First-principles data

The reaction O-Si(OEt)3* + H2O → O-Si(OH)(OEt)2* + EtOH (co-reactant's ligand exchange; following O-H* + Si(OEt)4 → O-Si(OEt)3* + EtOH; the grafted Si is bonded to one O of the surface) on hydroxylated (101) surface of α-cristobalite SiO2, 4.9 OH nm⁻², all single silanols (1.63 nm² surface cell) was studied in r2SCAN+rVV10, where its Si-O bond length of the newly formed bond in the product equals 1.63 Å and its H-O bond length of the newly formed bond in the product equals 0.97 Å.

The reaction O-H* + SiH2Cl2 → O-SiH2Cl* + HCl on amorphous Al2O3 with 7.2 OH per nm² (1.11 nm² cell) was studied in r2SCAN+rVV10 (remark: one patch of a glass that a learned potential made; other bonds change too; the slab has a lower form), where its length of the new Si-O bond in the product equals 1.59 Å.

Within r2SCAN+rVV10, the etch step (*Si)2Si(OH)2 + H2O(g) + NH3(g) → (*Si)Si(OH)3 + *SiH + NH3(g) (H2O breaking the Si-Si back bond, with NH3 as the proton's relay; once the site has reacted with 1 H2O) on H-terminated Si(111) with one H per top-layer Si atom (1.15 nm² surface cell) is found to have a length of the newly formed Si-O bond in the product of 1.64 Å and a length of the newly formed Si-H bond in the product of 1.47 Å.